{"compound": "Cl₂F₄K₂Pt", "space_group": "I4/mmm", "method": "GGA-PBEsol", "remark": "doubtful", "hole mass (harmonic mean over directions) [m_e]": 2.105}
{"compound": "AuKPRb", "space_group": "P2₁/m", "method": "GGA-PBEsol", "hole mass (harmonic mean over directions) [m_e]": 1.363, "shear modulus (Hill average) [GPa]": 10.18, "Young's modulus (Hill average) [GPa]": 26.62, "Poisson's ratio (Hill average)": 0.308, "longitudinal speed of sound in a polycrystal [km/s]": 2.683, "transverse speed of sound in a polycrystal [km/s]": 1.413}
{"compound": "Ca₄O₃Te", "space_group": "Pm-3m", "method": "GGA-PBEsol", "hole mass (harmonic mean over directions) [m_e]": 0.447, "shear modulus (Hill average) [GPa]": 47.29, "Young's modulus (Hill average) [GPa]": 115.1, "highest zone-centre vibration of the computed cell [cm⁻¹]": 417.8, "Poisson's ratio (Hill average)": 0.217, "longitudinal speed of sound in a polycrystal [km/s]": 6.011}
{"compound": "Pb4SSeTe2", "space_group": "Pmm2", "method": "vdW-DF-C09", "hole mass (harmonic mean over directions) [m_e]": 0.111}
{"compound": "BiLaO₆Ti", "space_group": "P312", "method": "SCAN", "remark": "doubtful", "hole mass (harmonic mean over directions) [m_e]": 3.589}
{"compound": "Au2Ga2Se3S", "space_group": "Pm", "method": "rVV10", "hole mass (harmonic mean over directions) [m_e]": 0.442, "shear modulus (Hill average) [GPa]": 16.05, "Young's modulus (Hill average) [GPa]": 40.34, "Poisson's ratio (Hill average)": 0.257}
{"compound": "Cl₄CuIn₃", "space_group": "I-42m", "method": "GGA-PBEsol", "hole mass (harmonic mean over directions) [m_e]": 1.931}
{"compound": "Al₂GaIn₃Sb₆", "space_group": "P-4m2", "method": "GGA-PBEsol", "remark": "doubtful: the gap is so narrow that the bands may be inverted", "hole mass (harmonic mean over directions) [m_e]": 0.045}
{"compound": "AlAs₂Ga₂P", "space_group": "I-4m2", "method": "r2SCAN meta-GGA", "hole mass (harmonic mean over directions) [m_e]": 0.205}
{"compound": "Cl₂F₂La₂Se", "space_group": "R-3m", "method": "optB88-vdW", "hole mass (harmonic mean over directions) [m_e]": 0.984}
{"compound": "SSe₂TeZn₄", "space_group": "Pm", "method": "HSE06 hybrid DFT", "hole mass (harmonic mean over directions) [m_e]": 0.322}
{"compound": "Cu₂MgS₂Se₂Ti", "space_group": "Fmm2", "method": "GGA-PBEsol", "hole mass (harmonic mean over directions) [m_e]": 0.863, "shear modulus (Hill average) [GPa]": 16.28, "Young's modulus (Hill average) [GPa]": 45.47, "Poisson's ratio (Hill average)": 0.397, "longitudinal speed of sound in a polycrystal [km/s]": 4.737}